Simulation summary

| formula | space group | case | functional | remark | result |
|---|---|---|---|---|---|
| bare m-HfO2(-111) surface | - | ligand transfer O* + SOF2 → O-SOF* + F*, which hands F to a top Hf atom (originally bonded to 6 O), lateral cell area of 1.31 nm² | r2SCAN+rVV10 | - | F-Hf separation at the saddle point (bond formed in the reaction) 2.14 Å; S-O separation at the saddle point (bond formed in the reaction) 1.71 Å; interatomic S-F distance in the activated complex (bond cleaved by the reaction) 1.98 Å; lower bound on the imaginary frequency of the transition state 128 cm⁻¹ |
| Ge | Fd-3m, cubic | As on Ge's site at the 90° Shockley partial, Burgers vector 1/6⟨112⟩, line along ⟨110⟩, glide plane (111), core structure: glide set, with the single-period reconstruction, one defect per 16.1 Å of line | dielectric-dependent r2SCAN hybrid on r2SCAN geometries | the same calculation in r2SCAN missed its lab check in Si; an electronic state is unsure | segregation energy from the bulk (charge state +1) to the dislocation core (charge state -1), Fermi level at mid-gap, sign chosen so that positive means attraction 0.47 eV |
| bare AlN(10-10) | - | ordered monolayer of the thiol C11H24OS (R-SH → RS* + H*, R = 11-hydroxyundecyl, H* on a surface anion), 2.59 molecules per nm², 2 per cell | rev-vdW-DF2 | not checked against measurements | reaction energy per molecule relative to the uncoated surface and gas-phase molecules (negative = favorable) -3.92 eV; monolayer formation energy per unit area from the uncoated surface and the gas (negative if favourable) -10.2 eV/nm² |
| interstitial O near the interface of SiO2 on Si(110) | - | 1.7 Å into the Si from interface 1, bonded to 2 Si at charge 0, bonded to 2 Si at charge -2, Fermi level at the VBM of Si, against O2 molecules | HSE06 | one site in one model; the defect moves or rebonds away from this site; not checked against measurements | ΔH_f (q = 0) -3.22 eV |
| MoP | P-6m2, hexagonal | interstitial O, energetically preferred site, O with 3 Mo and 6 P neighbors | r2SCAN | - | O LVM energy (lowest of 3 modes, fixed host) 37 meV; intermediate ħω of the three localized O modes in a rigid host lattice 76 meV; highest vibrational mode energy ħω of O (host atoms fixed) 76 meV |
| TiAl3 | I4/mmm | S migration by the interstitial mechanism, at the highest saddle for diffusion within the (001) plane, S next to 5 Al and 2 Ti, host Al displaced off the lattice sites | r2SCAN | - | lower local-mode energy ħω_⊥ of sulfur transverse to the path (frozen host) 24 meV; higher S vibrational frequency ħω normal to the jump path in a rigid host lattice 60 meV |
| amorphous InGaZnO4 (a-InGaZnO4) | - | Zn atom (with a share of the trapped electrons; neighbours O at 1.95 and 1.97 Å; H at 1.61 Å; nearest metal In at 2.63 Å; 1.61 Å from the defect) at an O vacancy holding one H (charge -1; as H on metal; the missing O was bonded to 2 In and 2 Zn; nearest metals Zn at 1.8 Å, Zn at 2.0 Å, In at 2.1 Å, In at 2.6 Å and Zn at 3.8 Å) | r2SCAN ΔSCF | not checked against measurements; a learned potential made the glass; it may ionize in a larger cell; metals trap two of the electrons, and in HSE06 such forms are almost never as stable as charge +1; without the cell's charged background, about 0.2 eV higher per unit of positive charge | XPS chemical shift ΔE_b of the Zn 2p level relative to its mean in the defect-free film 0.05 eV |
| α-quartz GeO2 | - | complex of substitutional S on the O site and an O monovacancy, ground-state configuration along the migration path | DD-r2SCAN | a rival form or path lies close; depends on the cell's size; not checked against measurements | V_rel (q = +2, E_F = VBM) -7.6 Å^3; relaxation volume at charge +2, Fermi level at the bottom of the conduction band 7.6 Å^3 |
| corundum (Al2O3) | - | complex of substitutional Y on the Al site and substitutional Zr on the Al site, global-minimum configuration found for each charge state | r2SCAN | the supercell may bias an open shell's anisotropy; not checked against measurements | linear strain dependence of the formation energy under in-plane biaxial tension on (001), defect charge -1, Fermi level pinned at the valence band edge -833 meV/%; strain derivative of the defect formation energy for uniaxial stress along [100] (tensile strain positive), charge state -1, E_F at the VBM, minimum over defect orientations -336 meV/%; max ∂E_form/∂ε for [100] uniaxial stress, tension positive, maximum taken over orientations, charge state q = -1, ε_F = VBM -271 meV/% |
| hydroxylated (101) face of α-cristobalite (SiO2) bearing 4.9 Q³ silanols per nm² | - | etch step (*O)SnF3 + H2O(g) → *OH + SnF3(OH)(g) (H2O breaking the last Sn-O back bond; once the site has reacted with 2 HF; Sn in place of the reacting Si atom; the site also has a dative bond to *OH), periodic slab with a lateral area of 1.63 nm² | RPBE//r2SCAN+rVV10 | not checked against measurements; a better way to the gas may need less; other bonds change too | desorption energy of the gas-phase product 0.65 eV |
| SiO2 on Si0.75Ge0.25(001) strained to Si | - | O atom (bonded to 2 Si at 1.62 to 1.68 Å with an angle of 124°; 2.6 Å from the defect's centre; 1.5 Å into the amorphous SiO2 from the interface) at an O vacancy (charge 0; 1.8 Å into the amorphous SiO2 from the interface) in a stack | r2SCAN ΔSCF on HSE06 geometries | atoms' shifts narrowly missed their lab check; one small model of the interface; the alloy is an ordered stand-in | oxygen 1s binding energy minus its average over the interior of the amorphous SiO2 lacking the defect -1.17 eV |
| the reaction Co(iPr-amd)2* → Co(iPr-amd)* + iPr-amd* on Si-terminated CoSi2(111) precovered with 4.0 I per nm² | - | 1.49 nm² cell, iPr-amd: N,N'-diisopropylacetamidinate | RPBE//rev-vdW-DF2 | a lower path may have been missed; any barrier to entering the layer is left out; may be bound too weakly, as this method favours another spin | E_TS relative to the gas-phase reactant 3.89 eV |
| reaction Rh(MeCp)(chd)* → Rh(chd)* + (MeCp)* on Rh(211) | - | chd: 1,3-cyclohexadiene | harmonic transition-state theory on rev-vdW-DF2 | this method missed its lab check on barriers; an adsorbate's ring lies on the surface, and has nearly left its metal; no saddle, as the path falls straight to the products | decadic logarithm of the forward rate coefficient in s⁻¹ at 200 °C 12.2; decadic logarithm of the forward rate coefficient in s⁻¹ at 300 °C 12.4; decadic logarithm of the forward rate coefficient in s⁻¹ at 400 °C 12.5 |
| amorphous indium gallium oxide with an atomic In:Ga ratio of 1:5 | - | O atom (neighbours Ga at 1.89 Å (which has 4 O), Ga at 1.90 Å (4 O), Ga at 2.02 Å (4 O); 1.98 Å from the defect) at an O vacancy (charge 0; the missing O was bonded to 3 Ga; nearest metals Ga at 1.5 Å, Ga at 1.7 Å, Ga at 1.9 Å, Ga at 3.6 Å and Ga at 3.6 Å), 1 eV smearing, energy calibration from the experimental ZnO peak position | r2SCAN with half a core hole | such values missed their lab check; a learned potential made the glass | X-ray absorption onset E_onset at the O K edge (0.25 Mb criterion) 531.60 eV; intensity-weighted mean energy of the O K-edge absorption (528–548 eV) 539.16 eV; position of the 1st of 5 absorption peaks at the O K edge 532.9 eV; O K-edge NEXAFS peak energy (2nd peak out of 5) 534.5 eV; E_peak (O K-edge absorption, peak 3 of 5) 537.8 eV; oxygen K-edge absorption peak energy (4th of 5 peaks) 540.0 eV |
| SnO2 (P42/mnm) with I on 2.08% of the O sites (1.1×10²¹ cm⁻³) | - | periodic array of neutral dopants, at the undoped r2SCAN lattice, site symmetry m, no spin-orbit coupling | HSE06 on r2SCAN geometries | this method missed its lab check; another form is close in energy, and other methods may prefer it | electron Drude effective mass 0.379 m_e; intraband plasma frequency 2.05 eV |
| HfSiO4 | I41/amd, tetragonal | complex of substitutional Y on the Hf site and substitutional Y on the Hf site, charge 0, spin 1, about C2h symmetry, nucleus: Y with 8 O at 2.13 to 2.45 Å, part of the defect, 2.35 Å from the atom with the most spin, mean of 2 alike | r2SCAN on HSE06 geometries | the isotropic part lacks core polarization | A_iso(⁸⁹Y) 3.22 MHz; Y-89 axial HFCC b (A∥ = a_iso + 2b) 0.13 MHz |